DFT results

At the SevenNet-l3i5 (machine-learned potential) level, a neutral platinum vacancy defect (site 1 of 5) in tetragonal Ta-V-Pt compound TaVPt14 in P4/mmm (32-atom simulation cell, with respect to the elemental phases) shows an energy of formation of 0.4 eV.
At the LDA+U+SOC level, a (11-20)-oriented rhombohedral gold cobalt oxide AuCoO2 surface in R-3m (4.3-Å-thick slab) (remark: doubtful: it includes the strain energy of another functional's geometry) shows a γ_surf of 1.8 J/m2.
At the hybrid DFT (HSE06) level, a (010)-oriented orthorhombic Hg2MgSSe2 surface in Cmc2_1 (7.3-Å-thick slab) shows a conduction band minimum below the vacuum level of 4.2 eV.
According to hybrid DFT (HSE06), MgHf4S8 in C2/m has a DOS within ~0.4 eV of E_F of 0.289 states/eV per atom.